First-principles data

## Na$_{3}$AgTe$_{4}$O$_{14}$ (C2/m, no. 12)
SevenNet-0 (machine-learned potential) results
transverse speed of sound in a polycrystal: 3.350 km/s
elastic Debye temperature: 468.9 K

## Sn$_{3}$Pb$_{3}$O$_{8}$ (Pm, no. 6)
SevenNet-0 (machine-learned potential) results
remark: doubtful: it relaxed to a cell whose proportions differ from the given one's by over 8%
transverse speed of sound in a polycrystal: 1.631 km/s
elastic Debye temperature: 209.2 K

## TaNb3Mn2Ru6 (I4mm)
MACE-MPA-0 (machine-learned potential) results
transverse speed of sound in a polycrystal: 2.528 km/s
elastic Debye temperature: 340.5 K

## RuPd$_{7}$Pt (Imm2, no. 44)
PET-OMat-S (machine-learned potential) results
transverse speed of sound in a polycrystal: 2.116 km/s
elastic Debye temperature: 286.1 K

## ZrVMoGa4 (I-4m2)
r²SCAN results
transverse speed of sound in a polycrystal: 3.411 km/s
elastic Debye temperature: 450.9 K

## Nb4Mn5Al (P4/mmm)
PBEsol results
transverse speed of sound in a polycrystal: 3.259 km/s
elastic Debye temperature: 455.8 K

## YNbO$_{4}$ (P2/c, no. 13)
PBEsol results
transverse speed of sound in a polycrystal: 3.505 km/s
elastic Debye temperature: 509.6 K

## Cs$_{2}$HgClBr$_{3}$ (Immm, no. 71)
PBEsol results
transverse speed of sound in a polycrystal: 1.060 km/s
elastic Debye temperature: 106.1 K

## SrCaLa2Ag2Te6 (Pm)
PBEsol results
transverse speed of sound in a polycrystal: 1.827 km/s
elastic Debye temperature: 192.3 K
hole mass (harmonic mean over directions): 0.374 m_e

## MgCd$_{3}$Te$_{3}$Se (R3m, no. 160)
r²SCAN results
transverse speed of sound in a polycrystal: 1.664 km/s
elastic Debye temperature: 173.4 K

## Li$_{2}$NbO$_{3}$ (C2/m, no. 12)
PBEsol results
transverse speed of sound in a polycrystal: 3.898 km/s
elastic Debye temperature: 609.2 K

## Ga$_{2}$AlAsTe$_{2}$S (Cm, no. 8)
MACE-MPA-0 (machine-learned potential) results
transverse speed of sound in a polycrystal: 2.073 km/s
elastic Debye temperature: 226.1 K